Simulation summary

r2SCAN meta-GGA run on Li4SrSb2 (#166) finished: calculated bandgap = 1.04 eV
DD-r²SCANH run on LiZnPO4 (#82), -0.5% uniaxial strain along [100] finished: calculated bandgap = 8.66 eV